Calculated properties

| Compound | Space group | Functional | Remark | Highest zone-center phonon frequency [cm⁻¹] |
|---|---|---|---|---|
| monoclinic MgNi(TeO3)2 | #15 | r2SCAN+U | has imaginary modes; without LO-TO splitting | 749 |
| Ti2(SO4)3 | P-1 | r2SCAN+U | without LO-TO splitting | 1268 |
| alpha-AlAsO4 | - | r2SCAN | without LO-TO splitting | 1028 |
| monoclinic BiAlGeO5 | #15 | r2SCAN | has imaginary modes; without LO-TO splitting | 825 |
| Ba3AgPdO6 | R-3c | r2SCAN | has imaginary modes; without LO-TO splitting | 536 |
| tetragonal rhenium aluminum germanide ReAlGe | #107 | r2SCAN | without LO-TO splitting | 397 |
| Lu2Si2O7 | P21/c | r2SCAN | without LO-TO splitting | 1151 |
| CaSb2F8 | C2/m | r2SCAN+rVV10 | without LO-TO splitting | 546 |
| hexagonal Ge3Sb2O9 | #176 | r2SCAN+rVV10 | without LO-TO splitting | 909 |
| tetragonal CuAlOTe | #129 | r2SCAN | has imaginary modes; without LO-TO splitting | 610 |
| monoclinic Ag3SbSe2S2 | #5 | r2SCAN+rVV10 | without LO-TO splitting | 340 |
| tetragonal cesium yttrium fluoride Cs3YF6 | #139 | r2SCAN | has imaginary modes; without LO-TO splitting | 485 |